Calculated properties

Q: What does r²SCAN give for CaPd9Bi2 in P4/mmm?
A: The bulk modulus K is 131 GPa.

Q: What does r²SCAN give for Zn2Si2AsP3 in C2?
A: The bulk modulus K is 89 GPa.